With r²SCAN+rVV10//rev-vdW-DF2, we obtain for the dissociation of adsorbed CH$_{3}$CH$_{2}$I to adsorbed CH$_{2}$CH$_{2}$I and H on Rh(111) with 1.9 preadsorbed acetylacetonate ligands per nm² (1.57 nm² cell, acac: acetylacetonate) (remark: the same calculation in rev-vdW-DF2 missed its lab check on clean surfaces' barriers; the slab's lower magnetic state isn't used) an intrinsic activation energy of the surface step, from the adsorbed reactant of 0.89 eV.

Calculations on Mo(NH$_{3}$)(PF$_{3}$)$_{3}$* → Mo(PF$_{3}$)$_{3}$* + NH$_{3}$* on the Mo/N-terminated β-Mo$_{2}$N(001) surface with rev-vdW-DF2 (remark: this method missed its lab check) yield an intrinsic activation energy of the surface step, from the adsorbed reactant of 0.01 eV.